Formula	Method	Remark	RA [fΩ m²]	1 − T̄ (T̄ = mean electron transmission probability) [%]	Ballistic Landauer conductance per unit area [×10¹⁵ S/m²]
Σ5 (210) twin boundary in B20 CoSi	PBEsol + Landauer transport	the same calculation in r2SCAN missed its lab check on pure metals' clean boundaries; sensitive to the cell, as the crystal has few channels; its magnetic state is unsure	32.2	70.9	0.02198